{"formula": "Ca2Ni4RhGe3", "sg": "P-4m2", "xc": "DFT (r2SCAN)", "shear modulus μ [GPa]": 38.0, "Young's modulus [GPa]": 103, "lateral contraction ratio ν": 0.35, "D_calc [g/cm³]": 6.62, "incompressibility K [GPa]": 113, "AU": 0.60}
{"formula": "Mg3InGaO6", "sg": "R3m", "xc": "DFT (r2SCAN)", "shear modulus μ [GPa]": 58.8, "Young's modulus [GPa]": 156, "lateral contraction ratio ν": 0.33, "D_calc [g/cm³]": 4.55, "incompressibility K [GPa]": 150, "AU": 0.10}
{"formula": "MgZn2TeO6", "sg": "C2/c", "xc": "DFT (r2SCAN)", "shear modulus μ [GPa]": 35.6, "Young's modulus [GPa]": 95.3, "lateral contraction ratio ν": 0.34, "D_calc [g/cm³]": 5.02, "incompressibility K [GPa]": 79.8, "AU": 2.2}
{"formula": "ScCo6Ge6", "sg": "P-62m", "xc": "DFT (r2SCAN)", "shear modulus μ [GPa]": 108, "Young's modulus [GPa]": 268, "lateral contraction ratio ν": 0.24, "D_calc [g/cm³]": 8.31, "incompressibility K [GPa]": 171, "AU": 0.27}
{"formula": "Y2MgIn", "sg": "Fm-3m", "xc": "DFT (r2SCAN)", "shear modulus μ [GPa]": 32.0, "Young's modulus [GPa]": 80.6, "lateral contraction ratio ν": 0.26, "D_calc [g/cm³]": 4.95, "incompressibility K [GPa]": 55.3, "AU": 3.3}
{"formula": "Bi4GeTe7", "sg": "P-3m1", "xc": "r2SCAN+rVV10", "shear modulus μ [GPa]": 20.6, "Young's modulus [GPa]": 50.8, "lateral contraction ratio ν": 0.23, "D_calc [g/cm³]": 7.44, "incompressibility K [GPa]": 30.1, "AU": 1.5, "experiment": "density 7.638 g/cm³ (trigonal, calculated from X-ray cell)"}
{"formula": "PrP3O9", "sg": "C2221", "xc": "DFT (r2SCAN)", "shear modulus μ [GPa]": 30.7, "Young's modulus [GPa]": 80.9, "lateral contraction ratio ν": 0.32, "D_calc [g/cm³]": 3.52, "incompressibility K [GPa]": 71.2, "AU": 2.1}
{"formula": "RuRhPt4", "sg": "P4/mmm", "xc": "DFT (r2SCAN)", "shear modulus μ [GPa]": 112, "Young's modulus [GPa]": 295, "lateral contraction ratio ν": 0.32, "D_calc [g/cm³]": 18.4, "incompressibility K [GPa]": 273, "AU": 0.14}
{"formula": "Fe5Co2", "sg": "C2/m", "xc": "DFT (r2SCAN)", "shear modulus μ [GPa]": 94.6, "Young's modulus [GPa]": 244, "lateral contraction ratio ν": 0.29, "D_calc [g/cm³]": 8.21, "incompressibility K [GPa]": 193, "AU": 0.71}
{"formula": "C20H24N2O6S2", "sg": "P-1", "xc": "r2SCAN+rVV10", "shear modulus μ [GPa]": 6.3, "Young's modulus [GPa]": 16.3, "lateral contraction ratio ν": 0.30, "D_calc [g/cm³]": 1.54, "incompressibility K [GPa]": 13.3, "AU": 2.1}
{"formula": "Ba5Rh2", "sg": "C2/c", "xc": "DFT (r2SCAN)", "shear modulus μ [GPa]": 7.0, "Young's modulus [GPa]": 18.5, "lateral contraction ratio ν": 0.33, "D_calc [g/cm³]": 5.41, "incompressibility K [GPa]": 17.6, "AU": 1.3}
{"formula": "Y2IrSi2", "sg": "C2/m", "xc": "DFT (r2SCAN)", "shear modulus μ [GPa]": 77.7, "Young's modulus [GPa]": 191, "lateral contraction ratio ν": 0.23, "D_calc [g/cm³]": 7.23, "incompressibility K [GPa]": 115, "AU": 0.18}
{"formula": "PdRh2S4", "sg": "Fd-3m", "xc": "DFT (r2SCAN)", "shear modulus μ [GPa]": 17.0, "Young's modulus [GPa]": 48.9, "lateral contraction ratio ν": 0.44, "D_calc [g/cm³]": 6.02, "incompressibility K [GPa]": 127, "AU": 3.3}
{"formula": "Y6PtS5", "sg": "C2/m", "xc": "DFT (r2SCAN)", "shear modulus μ [GPa]": 52.6, "Young's modulus [GPa]": 131, "lateral contraction ratio ν": 0.24, "D_calc [g/cm³]": 5.62, "incompressibility K [GPa]": 84.8, "AU": 0.67}
{"formula": "Ba2Zn", "sg": "C2/m", "xc": "DFT (r2SCAN)", "shear modulus μ [GPa]": 5.5, "Young's modulus [GPa]": 14.3, "lateral contraction ratio ν": 0.30, "D_calc [g/cm³]": 4.08, "incompressibility K [GPa]": 12.0, "AU": 0.86}
{"formula": "GaCrO3", "sg": "C2/c", "xc": "r2SCAN+U", "shear modulus μ [GPa]": 81.1, "Young's modulus [GPa]": 213, "lateral contraction ratio ν": 0.32, "D_calc [g/cm³]": 5.35, "incompressibility K [GPa]": 192, "AU": 0.32}